Calculated properties

crystal & space group & case & theory & remark & result \\
\hline
zinc-blende AlP & F-43m & As on P's site, neutral & HSE06 (partly with r2SCAN force constants) + T-matrix and Boltzmann transport & the same calculation in r2SCAN missed its lab check & lattice thermal conductivity at 300 K (1e17 defects/cm³) 105 W/(m K); lattice thermal conductivity at 300 K (1e18 defects/cm³) 104 W/(m K); lattice thermal conductivity at 300 K (1e19 defects/cm³) 95.8 W/(m K); lattice thermal conductivity at 300 K (1e20 defects/cm³) 62.7 W/(m K); lattice thermal conductivity at 300 K (1e21 defects/cm³) 25.3 W/(m K) \\
w-aluminum nitride & - & Mg interstitial defect, +2 charge state, 1 × 10²⁰ defects per cm³, excluding phonon scattering by free carriers & PBEsol (partly with r2SCAN force constants) + T-matrix and Boltzmann transport & the same calculation in r2SCAN missed its lab check on dopants that give free carriers; the defect's scattering is probably a little low & lattice thermal conductivity at 300 K (perpendicular to c) 171 W/(m K); lattice thermal conductivity at 300 K (along c) 149 W/(m K) \\